DFT results

With HSE06, we obtain for Rh4CoAl5 [P4/mmm] a calculated bandgap of 0.00 eV. Calculations on a (110)-oriented film of TiNiCuAl (t ≈ 8 Å, outermost Al atoms replaced with Ir) with HSE06 yield a calculated bandgap of 0.00 eV. Calculations on the (0001) surface of Mg3Au2Ag2 [R-3m] (20.1 Å film) with r2SCAN+SOC yield a calculated bandgap of 0.00 eV. With HISS, we obtain for AuCu2In4 (100) [C2/m] (film thickness 7.1 Å) a calculated bandgap of 0.00 eV. With WC, we obtain for the (110) surface of K2IrCl2Br4 [C2/m] (11.5 Å film) a calculated bandgap of 0.00 eV. With HSE06, we obtain for Zn2InAl2 (100) [I4/mmm] (film thickness 5.9 Å) a calculated bandgap of 0.00 eV. With HSE06, we obtain for VRuRhZn (110) [F-43m] (film thickness 8.4 Å) a calculated bandgap of 0.00 eV. With HSE06, we obtain for CuGa2AsSe2 (010) [Cmc2_1] (film thickness 3.4 Å) a calculated bandgap of 2.46 eV. With HSE06, we obtain for Ag2TeS3 [Cc] a calculated bandgap of 2.46 eV. Calculations on PdGaO2 (11-20) [R-3m] (film thickness 5.9 Å) with HSE06 yield a calculated bandgap of 0.66 eV. With r2SCAN, we obtain for Y2PdGa (110) [Fm-3m] (film thickness 5.0 Å) a calculated bandgap of 0.00 eV. With HISS, we obtain for an atomically thin sheet of HfSeTe [Cm] (1L) a calculated bandgap of 0.66 eV. Calculations on La5FeAg2 [Pbam] with HISS+SOC yield a calculated bandgap of 0.00 eV. With HSE06, we obtain for Ba4CuAu3As4 [Imm2] a calculated bandgap of 0.00 eV. With HISS, we obtain for Mg2ZnSi (010) [Amm2] (film thickness 11.7 Å) a calculated bandgap of 0.00 eV. Calculations on the (11-20) surface of Sc2SbS [R3m] (5.6 Å film) with HSE06 yield a calculated bandgap of 0.00 eV. Calculations on a (10-10)-oriented film of CaSn2 (t ≈ 12 Å, outermost Sn atoms replaced with Ge) with PBEsol yield a calculated bandgap of 0.00 eV. With HSE06, we obtain for the (11-20) surface of MgLaSc2Pd4 [R-3m] (4.6 Å film) a calculated bandgap of 0.00 eV. Calculations on ordered Si0.5Sn0.5 (001) [I2_13] (H-terminated 3.6 Å slab) with HSEsol yield a calculated bandgap of 2.11 eV. With HSE06, we obtain for Hf6Al2N (111) [Fm-3m] (film thickness 20.1 Å) a calculated bandgap of 0.00 eV. Calculations on Hf2VZn [P4/mmm] with HSE06 yield a calculated bandgap of 0.00 eV. With HSE06, we obtain for Fe9Se8 [Fm-3m] (remark: doubtful) a calculated bandgap of 0.00 eV. Calculations on ScInGa2Al3N7 [Cm] with HSE06 yield a calculated bandgap of 3.26 eV. Calculations on La5Pb2O12 [C2/m] with v2-sregTM yield a calculated bandgap of 0.00 eV.